{"compound": "Yb2OsH6", "space_group": "Fm-3m", "method": "DFT-r2SCAN", "V/N [Å^3/atom]": 10}
{"compound": "trigonal Be2Ta4C5", "space_group": "P-3m1, No. 164", "method": "DFT-r2SCAN", "V/N [Å^3/atom]": 10}
{"compound": "tetragonal TaHgO3", "space_group": "P-4n2, No. 118", "method": "DFT-r2SCAN", "V/N [Å^3/atom]": 15}
{"compound": "trigonal PbTl2Te3", "space_group": "P-3m1, No. 164", "method": "r2SCAN+rVV10", "V/N [Å^3/atom]": 33}
{"compound": "Bi7Te", "space_group": "C2/m", "method": "r2SCAN+rVV10", "V/N [Å^3/atom]": 35}
{"compound": "D019 Ti3In", "space_group": "P63/mmc", "method": "DFT-r2SCAN", "V/N [Å^3/atom]": 18}
{"compound": "monoclinic SnBa2", "space_group": "C2/m, No. 12", "method": "DFT-HSE06", "V/N [Å^3/atom]": 42}
{"compound": "rhombohedral CuLiO2", "space_group": "R-3m, No. 166", "method": "r2SCAN+U+rVV10", "V/N [Å^3/atom]": 8}
{"compound": "hexagonal Be3IrLa3B2", "space_group": "P-62m, No. 189", "method": "DFT-r2SCAN", "V/N [Å^3/atom]": 18}
{"compound": "orthorhombic HgScHo", "space_group": "Pnma, No. 62", "method": "DFT-PBEsol", "V/N [Å^3/atom]": 24}
{"compound": "trigonal ordered Ge0.125Si0.875O2", "space_group": "P3121, No. 152", "method": "DFT-HSE06", "V/N [Å^3/atom]": 13}
{"compound": "LiCu3Re6Te3S8", "space_group": "R-3c", "method": "DFT-r2SCAN", "V/N [Å^3/atom]": 23}